DFT results

## Si: the Si(001) surface with 1 C, 1 Ge and 1 H added, structure ce3a70
PBEsol results
energy difference ΔE with respect to the starting configuration: -0.42 eV